Computed values

We ran MACE-MPA-0+D3(BJ) (machine-learned potential) on 3R-gallium monoselenide ((0001) biaxial strain, ε = +1.5%) and found that its strain energy is 3.586 meV/atom and its average in-plane stress (tensile positive) is 1.513 GPa. We ran PET-OMat-S (machine-learned potential) on magnesium cadmium zinc telluride (MgCdZn2Te4) (Cm, No. 8) ((001) biaxial strain, ε = +2.25%) and found that its strain energy is 5.660 meV/atom and its average in-plane stress (tensile positive) is 1.216 GPa. We ran PET-OMAD-S (machine-learned potential) on intermetallic MgAgCu (Imma, No. 74) (uniaxial [010] strain of +2%) and found that its strain energy is 1.843 meV/atom and its uniaxial stress σ (positive in tension) is 1.769 GPa. When MoAsF (R3m, No. 160) (under uniaxial strain of +2.25% in the [1-100] direction, other dimensions fixed) is calculated with MACE-MPA-0+D3(BJ) (machine-learned potential), the strain energy is 1.666 meV/atom and the uniaxial stress σ (positive in tension) is 1.127 GPa. When tetrataenite (NiFe) (under uniaxial strain of +1.5% in the [001] direction, other dimensions fixed) is calculated with PET-OMat-S (machine-learned potential), the strain energy is 2.182 meV/atom and the uniaxial stress σ (positive in tension) is 4.112 GPa. We ran PBE on zinc-blende indium monophosphide (F-43m, No. 216) ((001) biaxial strain, ε = +1%) and found that its strain energy is 1.352 meV/atom and its average in-plane stress (tensile positive) is 0.822 GPa. When wurtzite zinc monoselenide ((10-10) biaxial strain, ε = +2.4%) is calculated with PET-OMAD-S (machine-learned potential), the strain energy is 8.733 meV/atom and the average in-plane stress (tensile positive) is 2.534 GPa. When copper zirconium tungsten oxide (CuZrWO6) (P42nm, No. 102) ((110) biaxial strain, ε = -1%) is calculated with PET-OMat-S (machine-learned potential), the strain energy is 2.388 meV/atom and the average in-plane stress (tensile positive) is -3.325 GPa.